Simulation summary

[r2SCAN+rVV10] α-AlF3(01-12) at its sixfold-coordinated site, ligand transfer F* + SiHCl(CH3)2 → H* + SiFCl(CH3)2, which hands H to a top Al atom (originally bonded to 6 F), A = 1.92 nm² per surface cell: transition-state Bader charge of the reacting Al atom = 2.62 e, transition-state Bader charge of the reacting F atom = -0.89 e, transition-state Bader charge of the reacting Si atom = 2.95 e, transition-state Bader charge of the reacting H atom = -0.75 e